Computed values

| formula | space group | case | functional | remark | result |
|---|---|---|---|---|---|
| PdSn<sub>2</sub> | Fm-3m | neutral O in an interstitial position (O<sub>i</sub>), in the palladium-rich limit, using a cell of 24 atoms | PBEsol | - | formation energy -0.5 eV |
| PtPd<sub>9</sub>Au<sub>2</sub> | P4/mmm | - | HSE06 | - | density of states within about 0.4 eV of the Fermi level 1.017 states/eV per atom |
| Y<sub>2</sub>BiSbO<sub>6</sub> | R3 | - | MACE-MPA-0+D3(BJ) (machine-learned potential) | - | formation energy -2.6 eV per atom |
| MgAgCl3 | P-31m | (10-10) surface, 11.4 Å film | LDA | doubtful: it includes the strain energy of another functional's geometry | surface energy 0.4 J/m² |
| Hf<sub>2</sub>Co<sub>3</sub>Al | P6<sub>3</sub>/mmc | - | SevenNet-l3i5 (machine-learned potential) | without LO-TO splitting | highest zone-center phonon 365 cm⁻¹ |
| Hf2TiCrN4 | I-4m2 | (100) surface, 10.9 Å film | PBEsol | - | work function 2.9 eV |
| Sc<sub>4</sub>Rh<sub>5</sub>In(101) surface | P4/mmm | film thickness 12.6 Å | HISS | - | calculated band gap 0.0 eV |
| YAgZrS<sub>4</sub> | Imma | I on the S site (IS) (next to 1 Ag, 2 Y and 1 Zr), site fraction 1/16 | r²SCAN+D3(BJ)-ATM | - | substitution energy 0.9 eV |
| MgCd<sub>3</sub>Zn<sub>2</sub>O<sub>6</sub> | Pm | neutral Cd-site vacancy (VCd) (site 3 of 3), simulation box of 24 atoms | HSE06 | doubtful | calculated widest gap near the Fermi level 1.128 eV |
| Ti2IrSi2 | C2/m | Mn substituting for Ir, 1 in 6 | LDA | - | density of states within about 0.4 eV of the Fermi level 0.670 states/eV per atom |
| rock-salt ScS | Fm-3m | - | TASK | - | density of states within about 0.4 eV of the Fermi level 0.528 states/eV per atom |
| Zr<sub>3</sub>Ta<sub>3</sub>Al<sub>2</sub>C<sub>4</sub> | P3m1 | neutral Zr-site vacancy (VZr) (site 1 of 3), 36-atom supercell, referenced to the pure elements | PET-OMat-S (machine-learned potential) | - | formation energy 4.9 eV |
| KBiSSe | R3m | neutral S-site vacancy (VS), simulation box of 28 atoms | PBEsol | - | calculated widest gap near the Fermi level 0.798 eV; calculated gap between filled and empty levels 0.798 eV |
| MoSn2O6 | P42/mnm | (001) surface, 19.4 Å film | PBEsol | doubtful | surface energy 0.2 J/m² |
| RbMgBO<sub>3</sub> | P2<sub>1</sub>3 | - | SCAN | - | onset of strong absorption (10 per μm) 6.742 eV; reflectance at 589 nm 5.488 %; refractive index at 589 nm 1.612; extinction coefficient at 589 nm 0.000; refractive index at 193 nm 1.881; extinction coefficient at 193 nm 0.108 |
| TaCo<sub>5</sub>Al<sub>4</sub>(101) surface | P4/mmm | film thickness 8.2 Å | PBEsol | - | density of states within about 0.2 eV of the Fermi level 0.726 states/eV per atom; spin polarisation near the Fermi level -7.17 %; largest spin moment on one atom 1.293 μB |